{"formula": "reactant-side complex (gas-phase insertion, IrH(CO)4 + SiF2 → Ir(SiHF2)(CO)4)", "case": "spin multiplicity 1", "xc": "ωB97X-D3(BJ)", "Ir-H distance (bond that the reaction breaks) [Å]": 1.62, "Ir-H Mayer bond order (bond that the reaction breaks)": 0.76, "Ir-Si distance (bond that the reaction forms) [Å]": 3.16, "Ir-Si Mayer bond order (bond that the reaction forms)": 0.18, "Si-H distance (bond that the reaction forms) [Å]": 3.72, "Si-H Mayer bond order (bond that the reaction forms)": 0.00}